* calcium tellurate (Pbcn): DFT (r2SCAN) Vzz(Ca) 2.39 ×10²¹ V/m², EFG asymmetry (Ca) 0.85, magnitude of e²qQ/h at the Ca site 2.35 MHz, highest-frequency Ca NQR line 0.465 MHz, Vzz(Te) 9.44 ×10²¹ V/m², EFG asymmetry (Te) 0.72
* Rb₂AlBS₄ (Fddd): r2SCAN+rVV10 Vzz(Rb) 5.07 ×10²¹ V/m², EFG asymmetry (Rb) 0.44, magnitude of e²qQ/h at the Rb site 16.4 MHz, highest-frequency Rb NQR line 8.45 MHz, Vzz(Al) -0.84 ×10²¹ V/m², EFG asymmetry (Al) 0.27
* LaRuRhP₂ (I4̄m2): DFT (r2SCAN) Vzz(La) -3.03 ×10²¹ V/m², EFG asymmetry (La) 0.00, magnitude of e²qQ/h at the La site 15.1 MHz, highest-frequency La NQR line 3.24 MHz, Vzz(Ru) 0.00 ×10²¹ V/m², Vzz(Rh) 2.16 ×10²¹ V/m²
* Sr₂Mg₃Ag₂ (C2/m): DFT (r2SCAN) Vzz(Sr) -3.26 ×10²¹ V/m², EFG asymmetry (Sr) 0.88, magnitude of e²qQ/h at the Sr site 24.0 MHz, highest-frequency Sr NQR line 3.74 MHz, Vzz(Ag) 7.11 ×10²¹ V/m², EFG asymmetry (Ag) 0.47
* Al2IrO6 (P42/mnm): DFT (r2SCAN) Vzz(Al) 1.08 ×10²¹ V/m², EFG asymmetry (Al) 0.82, magnitude of e²qQ/h at the Al site 3.82 MHz, highest-frequency Al NQR line 1.04 MHz
* CrVS₃ (P2₁/m): DFT (r2SCAN) Vzz(Cr) -0.41 ×10²¹ V/m², EFG asymmetry (Cr) 0.39, magnitude of e²qQ/h at the Cr site 1.47 MHz, highest-frequency Cr NQR line 0.756 MHz, Vzz(V) 2.61 ×10²¹ V/m², EFG asymmetry (V) 0.65
* LiSrPaSe₄ (Imma): r2SCAN+rVV10 Vzz(Li) -0.061 ×10²¹ V/m², EFG asymmetry (Li) 0.86, magnitude of e²qQ/h at the Li site 0.059 MHz, highest-frequency Li NQR line 0.033 MHz, Vzz(Sr) -4.30 ×10²¹ V/m², EFG asymmetry (Sr) 0.55
* Rb₂MoO₂F₄ (Cmc2₁): DFT (r2SCAN) Vzz(Mo) 12.6 ×10²¹ V/m², EFG asymmetry (Mo) 0.71, magnitude of e²qQ/h at the Mo site 6.73 MHz, highest-frequency Mo NQR line 1.87 MHz, Vzz(O) 5.77 ×10²¹ V/m², EFG asymmetry (O) 0.30
* Sr₂Pd₃BiSb₄ (P4̄m2): r2SCAN+rVV10 Vzz(Sr) 3.13 ×10²¹ V/m², EFG asymmetry (Sr) 0.07, magnitude of e²qQ/h at the Sr site 23.1 MHz, highest-frequency Sr NQR line 3.85 MHz, Vzz(Bi) -17.8 ×10²¹ V/m², EFG asymmetry (Bi) 0.00
* Li2SrYF8 (I-4): DFT (r2SCAN) Vzz(Sr) -5.02 ×10²¹ V/m², EFG asymmetry (Sr) 0.00, magnitude of e²qQ/h at the Sr site 37.1 MHz, highest-frequency Sr NQR line 6.18 MHz, Vzz(Y) -3.54 ×10²¹ V/m², EFG asymmetry (Y) 0.00
* ZnFeI4 (I-4): r2SCAN+U+rVV10 Vzz(I) -33.0 ×10²¹ V/m², EFG asymmetry (I) 0.83, magnitude of e²qQ/h at the I site 549 MHz, highest-frequency I NQR line 149 MHz
* Hf₂WB₆ (P6/mmm): DFT (r2SCAN) Vzz(B) -0.38 ×10²¹ V/m², EFG asymmetry (B) 0.14, magnitude of e²qQ/h at the B site 0.369 MHz, highest-frequency B NQR line 0.185 MHz
* KB₅O₆(OH)₄·2H₂O (Aea2): r2SCAN+rVV10 Vzz(K) 1.89 ×10²¹ V/m², EFG asymmetry (K) 0.73, magnitude of e²qQ/h at the K site 2.76 MHz, highest-frequency K NQR line 1.50 MHz
* Rb₃AcPu₂S₆ (C2/m): r2SCAN+rVV10 Vzz(Ac) 20.5 ×10²¹ V/m², EFG asymmetry (Ac) 0.01
* NdAuSn (P6₃mc): DFT (r2SCAN) Vzz(Sn) 8.80 ×10²¹ V/m², EFG asymmetry (Sn) 0.00
* RbInThBr6 (P-31c): r2SCAN+rVV10 Vzz(Rb) 1.78 ×10²¹ V/m², EFG asymmetry (Rb) 0.00, magnitude of e²qQ/h at the Rb site 5.75 MHz, highest-frequency Rb NQR line 2.87 MHz, Vzz(In) 1.58 ×10²¹ V/m², EFG asymmetry (In) 0.00
* LiCu₂BP₂O₈(OH)₂ (C2/c): r2SCAN+U Vzz(B) -0.28 ×10²¹ V/m², EFG asymmetry (B) 0.97, magnitude of e²qQ/h at the B site 0.278 MHz, highest-frequency B NQR line 0.159 MHz, Vzz(P) 2.39 ×10²¹ V/m², EFG asymmetry (P) 0.34
* W2Co3P (P63/mmc): DFT (r2SCAN) Vzz(W) -31.1 ×10²¹ V/m², EFG asymmetry (W) 0.00, Vzz(Co) 2.52 ×10²¹ V/m², EFG asymmetry (Co) 0.73, magnitude of e²qQ/h at the Co site 25.6 MHz, highest-frequency Co NQR line 5.16 MHz
* Ba₂CaUO₆ (C2/m): DFT (r2SCAN) Vzz(Ba) -6.91 ×10²¹ V/m², EFG asymmetry (Ba) 0.60, magnitude of e²qQ/h at the Ba site 39.4 MHz, highest-frequency Ba NQR line 20.9 MHz, Vzz(Ca) -0.75 ×10²¹ V/m², EFG asymmetry (Ca) 0.27
* La₂Ni₄Si₃P (P4mm): DFT (r2SCAN) Vzz(P) 5.08 ×10²¹ V/m², EFG asymmetry (P) 0.00
* WMoCo (Fddd): DFT (r2SCAN) Vzz(Co) 1.40 ×10²¹ V/m², EFG asymmetry (Co) 0.69, magnitude of e²qQ/h at the Co site 14.2 MHz, highest-frequency Co NQR line 2.89 MHz
* TiCu₉In₂ (R3̄m): DFT (r2SCAN) Vzz(Ti) 1.68 ×10²¹ V/m², EFG asymmetry (Ti) 0.31, magnitude of e²qQ/h at the Ti site 10.0 MHz, highest-frequency Ti NQR line 2.12 MHz, Vzz(In) 1.06 ×10²¹ V/m², EFG asymmetry (In) 0.08
* NaCuZrTeSe2 (Cmcm): DFT (r2SCAN) Vzz(Te) 2.65 ×10²¹ V/m², EFG asymmetry (Te) 0.11, Vzz(Se) 7.74 ×10²¹ V/m², EFG asymmetry (Se) 0.48
* TlBaCrCl₆ (P3̄1c): r2SCAN+U+rVV10 Vzz(Tl) 4.80 ×10²¹ V/m², EFG asymmetry (Tl) 0.00, Vzz(Ba) 9.61 ×10²¹ V/m², EFG asymmetry (Ba) 0.00, magnitude of e²qQ/h at the Ba site 54.9 MHz, highest-frequency Ba NQR line 27.4 MHz
* AgBi₂TeO₈ (C2/m): DFT (r2SCAN) Vzz(Ag) -4.56 ×10²¹ V/m², EFG asymmetry (Ag) 0.55, Vzz(Bi) -14.7 ×10²¹ V/m², EFG asymmetry (Bi) 0.53, magnitude of e²qQ/h at the Bi site 150 MHz, highest-frequency Bi NQR line 24.4 MHz
* C₃₂H₂₆CuN₈O₁₀ (P1̄): r2SCAN+rVV10 Vzz(Cu) -9.45 ×10²¹ V/m², EFG asymmetry (Cu) 0.06, magnitude of e²qQ/h at the Cu site 50.3 MHz, highest-frequency Cu NQR line 25.1 MHz
* ScZrN (P6̄m2): DFT (r2SCAN) Vzz(Sc) -0.75 ×10²¹ V/m², EFG asymmetry (Sc) 0.00, magnitude of e²qQ/h at the Sc site 4.01 MHz, highest-frequency Sc NQR line 0.859 MHz, Vzz(N) -0.14 ×10²¹ V/m², EFG asymmetry (N) 0.00
* Ba₂RhP (Amm2): r2SCAN+rVV10 Vzz(Rh) -19.9 ×10²¹ V/m², EFG asymmetry (Rh) 0.04, Vzz(P) -1.09 ×10²¹ V/m², EFG asymmetry (P) 0.41
* LaGa₃Ge (Cmcm): DFT (r2SCAN) Vzz(La) 5.42 ×10²¹ V/m², EFG asymmetry (La) 0.77, magnitude of e²qQ/h at the La site 27.0 MHz, highest-frequency La NQR line 5.42 MHz, Vzz(Ge) -8.16 ×10²¹ V/m², EFG asymmetry (Ge) 0.96
* Ti₄InC₂Bi (P6̄m2): DFT (r2SCAN) Vzz(In) -26.9 ×10²¹ V/m², EFG asymmetry (In) 0.00, magnitude of e²qQ/h at the In site 502 MHz, highest-frequency In NQR line 83.7 MHz, Vzz(C) 0.22 ×10²¹ V/m², EFG asymmetry (C) 0.00
* antiperovskite Fe₃PtN: DFT (r2SCAN) Vzz(Fe) -3.98 ×10²¹ V/m², EFG asymmetry (Fe) 0.00, Vzz(Pt) 0.00 ×10²¹ V/m², Vzz(N) 0.00 ×10²¹ V/m²
* Ti₃Nb₃Pt₂ (R32): DFT (r2SCAN) Vzz(Ti) 1.78 ×10²¹ V/m², EFG asymmetry (Ti) 0.10, magnitude of e²qQ/h at the Ti site 10.6 MHz, highest-frequency Ti NQR line 2.28 MHz, Vzz(Nb) 12.2 ×10²¹ V/m², EFG asymmetry (Nb) 0.03